Calculations on the band of the symmetric Si-C stretch of CH3 bonded to Si (one mode per cell) at the reacting site after the step O-H* + SiMe3Cl → O-SiMe3* + HCl on hydroxylated monoclinic HfO2(-111), with 2.3 terminal OH and 2.3 bridging OH per nm² (1.3 nm² cell) with DFT-PBEsol (remark: not checked against measurements; the product may have lower forms) yield an IR intensity per cell with the field normal to the surface of 0.7 km/mol.
With RPBE//rev-vdW-DF2, we obtain for the reaction N2O* → NO* + N* on Ru(0001) precovered with 1.3 PhEt per nm² (1.59 nm² cell, PhEt: ethylbenzene) an activation barrier relative to the adsorbed reactant of 0.29 eV, a reverse activation barrier from the separately adsorbed products of 2.19 eV and an E_TS relative to the gas-phase reactant of -0.07 eV.
Calculations on Al(C2H5)2F on the Al/Rh-terminated (110) surface of RhAl with rev-vdW-DF2 yield an adsorption zero-point energy difference, adsorbed minus free state of 0.02 eV, a net Bader charge of the adsorbate of 0.08 e, a work function change upon adsorption at one adsorbate per 1.01 nm² of -0.39 eV and a harmonic ν_max of the adsorbate of 2983 cm^-1.
Calculations on a free-standing (0001)-cut membrane of corundum-structured Al2O3 (R-3c) comprising 7 cationic layers ((a, b, c) = (4.8, 4.8, 13.0) Å for indexing, bare slab in a (2 × 2) simulation cell) with r2SCAN+rVV10 (remark: not checked against measurements) yield a mean QTAIM charge of the cations in cation plane 1 from the surface (top and bottom averaged) of 2.48 e, a mean QTAIM charge of the cations in cation plane 2 from the surface (top and bottom averaged) of 2.52 e, a mean QTAIM charge of the cations in cation plane 3 from the surface (top and bottom averaged) of 2.52 e and a mean QTAIM charge of the cations in cation plane 4 from the surface (top and bottom averaged) of 2.52 e.
Calculations on anatase-type TiO2 with Ti-site co-doping by 2 Ga and 1 Mo per 8 formula units (lowest-energy configuration found, zero stress) with HSE06 on r2SCAN+rVV10 geometries (remark: the same calculation in r2SCAN+rVV10 missed its lab check; these methods wrongly put other TiO2 phases below rutile) yield an energy relative to rutile of -44.4 meV per formula unit.
With DFT (r2SCAN), we obtain for an In atom (bonded to 5 O; to 6 O without the defect; 2.50 Å from the defect) at an O vacancy holding one H (charge +1; as H on metal; the missing O was bonded to 3 In and 1 Ga; nearest metals In at 2.1 Å, In at 2.4 Å, In at 2.5 Å, Ga at 3.2 Å and Ga at 3.4 Å) in amorphous In-Ga oxide (In:Ga = 3:1) (remark: such values missed their lab check, which had only other elements; a learned potential made the glass; includes a lasting rearrangement of the glass; the sign means little, as η is near 1) a ¹¹⁵In NQCC (C_Q) of 289 MHz and a quadrupole asymmetry parameter η of 0.98.
With DD-RSH-CAM, we obtain for a substitutional Mo impurity at the Ge site in rhombohedral GeTe (remark: spin-orbit coupling matters here, and is left out; a less sure level; may be too deep; less sure for a partly filled d or f shell; this method missed its lab check) an E(+/0) - E_VBM of 0.38 eV and an E_CBM - E(+/0) of 0.17 eV.
Calculations on the reaction [C5H13O2Si]* + Ru(tmm)(CO)3 → [C5H13O2Si]Ru(tmm)(CO)2* + CO (Ru(tmm)(CO)3 = tricarbonyl(trimethylenemethane)ruthenium) at a full inhibitor layer of trimethoxy(propyl)silane (bound by Si(nPr)(OMe)3 + H* → SiC5H13O2* + CH4O; 2.3 per nm²), less one molecule per cell, on hydroxylated m-ZrO2(-111) with 4.5 × 10¹⁴ bridging OH/cm² (1.33 nm² supercell, gas pressure 10 Pa) with transition-state theory on r2SCAN+rVV10 (remark: not checked against measurements; from a constrained structure, not a true saddle; the final products' energy is unknown; with estimated vibrations) yield a log10 of the net rate per site in s⁻¹ at 150 °C, for this reaction in the absence of competing ones of -30.6, a log10 of the net rate per site in s⁻¹ at 250 °C, for this reaction in the absence of competing ones of -24.5 and a log10 of the net rate per site in s⁻¹ at 350 °C, for this reaction in the absence of competing ones of -20.5.